monoclinic hafnium oxide, Cr dopant on a Hf site, charge -2, spin 2, about C1 symmetry, nucleus: Cr with 4 O at 1.98 to 2.13 Å, part of the defect and with the most spin by PBEsol on HSE06 geometries (remark: transition-metal guests' couplings missed their lab check; the orbital term is left out, and may be large) → A_iso(⁵³Cr) 11.8 MHz, b(⁵³Cr) (hyperfine convention A∥ = a_iso + 2b) -4.78 MHz
α-quartz silica, Cr dopant on a Si site, charge -1, spin 3/2, about C2 symmetry, nucleus: Cr with 4 O at 1.83 to 1.85 Å, part of the defect and with the most spin by PBEsol on HSE06 geometries (remark: transition-metal guests' couplings missed their lab check; the orbital term is left out, and may be large) → A_iso(⁵³Cr) 23.6 MHz, b(⁵³Cr) (hyperfine convention A∥ = a_iso + 2b) 4.61 MHz
diamond cubic silicon, Al–Cr defect pair (Al_Si–Cr_i), charge +1, spin 2, about Cs symmetry, nucleus: Cr with 1 Al at 2.48 Å and 9 Si at 2.53 to 2.83 Å, part of the defect and with the most spin by r2SCAN on HSE06 geometries (remark: transition-metal guests' couplings missed their lab check; the orbital term is left out, and may be large; in a test radical the isotropic part was over 25% off the all-electron value) → A_iso(⁵³Cr) 6.89 MHz, b(⁵³Cr) (hyperfine convention A∥ = a_iso + 2b) -2.37 MHz
4H-silicon carbide (space group P63mc, no. 186), Cr dopant on a Si site, 4H polytype, charge -2, spin 2, on the quasi-cubic site of Si, about C3v symmetry, nucleus: Cr with 4 C at 2.05 to 2.07 Å, part of the defect and with the most spin by DFT-HSE06 (remark: transition-metal guests' couplings missed their lab check; the orbital term is left out, and may be large) → A_iso(⁵³Cr) 15.4 MHz, b(⁵³Cr) (hyperfine convention A∥ = a_iso + 2b) 5.33 MHz
beta-gallium oxide, Cr dopant on a Ga site, charge +1, spin 1, on the Ga site with 6 O at a mean 2.00 Å, about Cs symmetry, nucleus: Cr with 6 O at 1.85 to 2.02 Å, part of the defect and with the most spin by DD-PBE0 on HSE06 geometries (remark: transition-metal guests' couplings missed their lab check; the orbital term is left out, and may be large) → A_iso(⁵³Cr) 29.0 MHz, b(⁵³Cr) (hyperfine convention A∥ = a_iso + 2b) -9.48 MHz
β-silicon nitride (space group P63/m, no. 176), Cr dopant on a Si site, charge 0, spin 1, about Cs symmetry, nucleus: Cr with 4 N at 1.79 to 1.84 Å, part of the defect and with the most spin by DFT-HSE06 (remark: transition-metal guests' couplings missed their lab check; the orbital term is left out, and may be large) → A_iso(⁵³Cr) 20.4 MHz, b(⁵³Cr) (hyperfine convention A∥ = a_iso + 2b) 4.95 MHz
cubic indium oxide, Cr dopant on an In site, charge 0, spin 3/2, on the In site with 6 O at a mean 2.18 Å, about S6 symmetry, nucleus: Cr with 6 O at 2.05 Å, part of the defect and with the most spin by DD-PBE0 on HSE06 geometries (remark: transition-metal guests' couplings missed their lab check; the orbital term is left out, and may be large) → A_iso(⁵³Cr) 29.3 MHz, b(⁵³Cr) (hyperfine convention A∥ = a_iso + 2b) -1.60 MHz
IGZO (space group P2/m, no. 10), Cr dopant on a Ga site, Ga and Zn ordered in rows, charge 0, spin 3/2, about Cs symmetry, nucleus: Cr with 5 O at 1.90 to 2.04 Å, part of the defect and with the most spin by DD-PBE0 on HSE06 geometries (remark: transition-metal guests' couplings missed their lab check; the orbital term is left out, and may be large) → A_iso(⁵³Cr) 29.1 MHz, b(⁵³Cr) (hyperfine convention A∥ = a_iso + 2b) 1.96 MHz
α-gallium nitride, Cr dopant on a Ga site, charge +1, spin 1, about C3v symmetry, nucleus: Cr with 4 N at 1.87 to 1.88 Å, part of the defect and with the most spin by DFT-HSE06 (remark: transition-metal guests' couplings missed their lab check; the orbital term is left out, and may be large) → A_iso(⁵³Cr) 18.6 MHz, b(⁵³Cr) (hyperfine convention A∥ = a_iso + 2b) -1.06 MHz